DFT results

## monoclinic HfO2, Rh-on-Hf substitution, net spin 1 μB at charge -2 and 0 μB at charge -3, in a metastable form at charge -2
HISS results
remark: such values missed their lab check
relaxation energy in charge state -2, from the equilibrium geometry of charge state -3: 1.02 eV
S (q = -2, from the q = -3 geometry): 29
1D effective phonon energy ħΩ, charge -2, -2/-3 CCD: 29 meV
relaxation energy in charge state -3, from the equilibrium geometry of charge state -2: 0.98 eV
S (q = -3, from the q = -2 geometry): 28
1D effective phonon energy ħΩ, charge -3, -2/-3 CCD: 29 meV

## Si, substitutional Ge atom next to a H interstitial, net spin 1 μB at charge 0 and 0 μB at charge -1, in a metastable form at charge 0
HISS results
remark: one charge is never the lowest (negative U); such values missed their lab check
relaxation energy in charge state 0, from the equilibrium geometry of charge state -1: 0.15 eV
S (q = 0, from the q = -1 geometry): 7.7
1D effective phonon energy ħΩ, charge 0, 0/-1 CCD: 19 meV
relaxation energy in charge state -1, from the equilibrium geometry of charge state 0: 0.17 eV
S (q = -1, from the q = 0 geometry): 8.4
1D effective phonon energy ħΩ, charge -1, 0/-1 CCD: 20 meV

## beta-Si3N4, Si antisite on the N site next to a N vacancy defect, on the N site with 3 Si neighbours at a mean 1.73 Å and the N site with 3 Si neighbours at a mean 1.74 Å, net spin 1 μB at charge +1 and 0 μB at charge 0, in a metastable form at charge +1
DD-r2SCAN results
remark: such values missed their lab check
relaxation energy in charge state +1, from the equilibrium geometry of charge state 0: 0.92 eV
S (q = +1, from the q = 0 geometry): 18
1D effective phonon energy ħΩ, charge +1, +1/0 CCD: 43 meV
relaxation energy in charge state 0, from the equilibrium geometry of charge state +1: 1.09 eV
S (q = 0, from the q = +1 geometry): 19
1D effective phonon energy ħΩ, charge 0, +1/0 CCD: 52 meV

## α-quartz SiO2 (P3221), B on Si's site next to a vacancy of O, net spin 0 μB at charge +1 and 1 μB at charge 0, in a metastable form at charge 0
DD-r2SCAN results
remark: from an extrapolated curve; such values missed their lab check
relaxation energy in charge state 0, from the equilibrium geometry of charge state +1: 4.13 eV

## wurtzite GaN (P63mc), Sb on N's site, net spin 2 μB at charge +2 and 1 μB at charge +1
DD-r2SCAN results
remark: the spin is unsure; such values missed their lab check
relaxation energy in charge state +2, from the equilibrium geometry of charge state +1: 0.47 eV
S (q = +2, from the q = +1 geometry): 13
1D effective phonon energy ħΩ, charge +2, +2/+1 CCD: 29 meV
relaxation energy in charge state +1, from the equilibrium geometry of charge state +2: 0.53 eV
S (q = +1, from the q = +2 geometry): 14
1D effective phonon energy ħΩ, charge +1, +2/+1 CCD: 32 meV

## CuAu-I ordered In0.5Ga0.5As (No. 115), In antisite on the As site, net spin 1 μB at charge +1 and 0 μB at charge 0
HISS results
remark: such values missed their lab check
relaxation energy in charge state +1, from the equilibrium geometry of charge state 0: 0.23 eV
S (q = +1, from the q = 0 geometry): 30
1D effective phonon energy ħΩ, charge +1, +1/0 CCD: 7 meV
relaxation energy in charge state 0, from the equilibrium geometry of charge state +1: 0.29 eV
S (q = 0, from the q = +1 geometry): 30
1D effective phonon energy ħΩ, charge 0, +1/0 CCD: 9 meV

## 4H-SiC (No. 186), F-on-C substitution, on the quasi-cubic site of C, net spin 1 μB at charge 0 and 0 μB at charge -1, in a metastable form at charge -1
HISS results
remark: such values missed their lab check
relaxation energy in charge state 0, from the equilibrium geometry of charge state -1: 0.62 eV
S (q = 0, from the q = -1 geometry): 12
1D effective phonon energy ħΩ, charge 0, 0/-1 CCD: 48 meV
relaxation energy in charge state -1, from the equilibrium geometry of charge state 0: 0.43 eV
S (q = -1, from the q = 0 geometry): 7.3
1D effective phonon energy ħΩ, charge -1, 0/-1 CCD: 52 meV

## Ge, substitutional Au atom, net spin 1 μB at charge 0 and 0 μB at charge -1
DD-r2SCAN results
remark: the spin is unsure; such values missed their lab check
relaxation energy in charge state 0, from the equilibrium geometry of charge state -1: 0.04 eV
S (q = 0, from the q = -1 geometry): 4.0
1D effective phonon energy ħΩ, charge 0, 0/-1 CCD: 9 meV
relaxation energy in charge state -1, from the equilibrium geometry of charge state 0: 0.05 eV
S (q = -1, from the q = 0 geometry): 4.6
1D effective phonon energy ħΩ, charge -1, 0/-1 CCD: 11 meV

## corundum (Al2O3), S-on-O substitution, net spin 0 μB at charge +2 and 1 μB at charge +1
r2SCAN meta-GGA results
remark: one charge is never the lowest (negative U); a lower electronic state was found; such values missed their lab check
relaxation energy in charge state +2, from the equilibrium geometry of charge state +1: 1.59 eV
relaxation energy in charge state +1, from the equilibrium geometry of charge state +2: 3.38 eV

## diamond (C), substitutional Fe atom, net spin 1 μB at charge +1 and 0 μB at charge 0
HISS results
remark: such values missed their lab check
relaxation energy in charge state +1, from the equilibrium geometry of charge state 0: 0.06 eV
S (q = +1, from the q = 0 geometry): 0.52
1D effective phonon energy ħΩ, charge +1, +1/0 CCD: 123 meV
relaxation energy in charge state 0, from the equilibrium geometry of charge state +1: 0.07 eV
S (q = 0, from the q = +1 geometry): 0.52
1D effective phonon energy ħΩ, charge 0, +1/0 CCD: 127 meV

## β-Ga2O3, W-on-Ga substitution, on the Ga site with 6 O neighbours at a mean 2.00 Å, net spin 1 μB at charge +2 and 2 μB at charge +1
r2SCAN meta-GGA results
remark: such values missed their lab check
relaxation energy in charge state +2, from the equilibrium geometry of charge state +1: 0.95 eV
S (q = +2, from the q = +1 geometry): 18
1D effective phonon energy ħΩ, charge +2, +2/+1 CCD: 45 meV
1D effective phonon energy ħΩ, charge +1, +2/+1 CCD: 44 meV

## InGaZnO4 (No. 10), Tc-on-Ga substitution, with its cations ordered, net spin 3 μB at charge +1 and 4 μB at charge 0
HISS results
remark: such values missed their lab check
relaxation energy in charge state +1, from the equilibrium geometry of charge state 0: 1.51 eV
S (q = +1, from the q = 0 geometry): 36
1D effective phonon energy ħΩ, charge +1, +1/0 CCD: 38 meV
relaxation energy in charge state 0, from the equilibrium geometry of charge state +1: 1.51 eV
S (q = 0, from the q = +1 geometry): 42
1D effective phonon energy ħΩ, charge 0, +1/0 CCD: 33 meV

## AlN, C-on-N substitution, net spin 1 μB at charge 0 and 0 μB at charge -1
HISS results
remark: this level is far from its measurements; such values missed their lab check
relaxation energy in charge state 0, from the equilibrium geometry of charge state -1: 0.85 eV
S (q = 0, from the q = -1 geometry): 12
1D effective phonon energy ħΩ, charge 0, 0/-1 CCD: 65 meV
relaxation energy in charge state -1, from the equilibrium geometry of charge state 0: 0.91 eV
S (q = -1, from the q = 0 geometry): 12
1D effective phonon energy ħΩ, charge -1, 0/-1 CCD: 71 meV